Simulation summary

With MS2, we obtain for TiPd2Ag (No. 225) (remark: doubtful: it includes the strain energy of another functional's geometry) a formation energy per atom of -0.38 eV atom⁻¹. Calculations on ordered Cs0.5K0.5GeCl3 (No. 123) with PET-OMat-S+D3(BJ) (machine-learned potential) yield a formation energy per atom of -1.58 eV atom⁻¹. With SevenNet-l3i5 (machine-learned potential), we obtain for NiAgIn (No. 156) a formation energy per atom of -0.01 eV atom⁻¹. With GGA-PBE, we obtain for CoPtCu2Al8 (C222) a formation energy per atom of -0.36 eV atom⁻¹.